Computed values

We ran r2SCAN+SOC on Al8HfSc3 (P3m1) and found that its density of states within about 0.4 eV of the Fermi energy is 0.494 states/eV per atom.